DFT results

| compound | symmetry | theory | remark | Voigt-Reuss-Hill Poisson ratio ν_VRH | polycrystalline longitudinal elastic wave velocity v_l [km s⁻¹] | transverse wave speed c_T in a polycrystalline solid [km s⁻¹] | elastic-constant Debye temperature T_D [K] |
|---|---|---|---|---|---|---|---|
| orthorhombic NiFe₃ | Cmmm, #65 | DFT-PBEsol | - | 0.351 | 5.576 | 2.671 | 403.7 |
| Lu3GaO | Pm-3m | DFT-r2SCAN | - | 0.285 | 3.927 | 2.152 | 268.1 |
| cubic sodium tantalum oxide | Pm-3m, #221 | DFT (LDA) | - | 0.268 | 7.392 | 4.165 | 604.7 |
| elpasolite GaKCs₂F₆ | - | DFT-r2SCAN | - | 0.274 | 3.851 | 2.149 | 271.4 |
| pyrite-type platinum diphosphide | - | DFT-PBEsol | - | 0.238 | 6.269 | 3.677 | 488.0 |
| cubic In₂La₆N | Fm-3m, #225 | DFT-PBEsol | - | 0.235 | 3.369 | 1.982 | 214.0 |
| orthorhombic Ir₂FeCr | Pmmm, #47 | DFT-PBEsol | doubtful: it relaxed to a cell whose proportions differ from the given one's by over 8% | 0.242 | 5.622 | 3.281 | 464.7 |
| KH | Fm-3m | AM05 | - | 0.191 | 4.314 | 2.665 | 307.2 |